## Si5C3Ge2 (100) surface in C2, slab thickness = 3.8 Å
PBE results
vacuum work function: 4.86 eV

## MgAg (11-20) surface in R-3m, slab thickness = 6.0 Å
BLYP results
vacuum work function: 2.86 eV

## WGe2 in I4/mmm, (100) surface, 5.0 Å film
PBEsol results
vacuum work function: 4.76 eV

## AgP2 (001) surface in P2_1/c, slab thickness = 3.6 Å
PBEsol results
vacuum work function: 5.15 eV

## FeB-type HfSi (100) surface in Pnma, slab thickness = 10.2 Å
PBEsol results
vacuum work function: 2.85 eV

## FeB-type TiSi (010) surface in Pnma, slab thickness = 3.6 Å
PBEsol results
vacuum work function: 4.32 eV

## Ir2ZnB2 (101) surface in I4/mmm, slab thickness = 8.6 Å
PBEsol results
vacuum work function: 4.66 eV

## NbSnS4 in P2/m, sheet, layer number N = 1
LDA results
vacuum work function: 5.95 eV